Computed values

| crystal | case | theory | remark | equilibrium charge state over the entire bandgap of amorphous InGaZn4O7 [e] |
|---|---|---|---|---|
| Al-on-Zn substitutional defect near the amorphous Al2O3/amorphous InGaZn4O7 heterointerface | 0.1 Å deep in a-InGaZn4O7, measured from interface 1 | TASK | one site in one model; shallow levels aren't counted | 1 |
| vacant O site near the boundary between non-crystalline HfO2 and non-crystalline InGaZn4O7 | site in the amorphous HfO2 film, 3.1 Å off interface 2, bonds to 3 hafnium and 1 zinc | r2SCAN | one site in one model; shallow levels aren't counted; a nearby site is lower; a lower state of another sort isn't counted; a lower structure may be missing | 2 |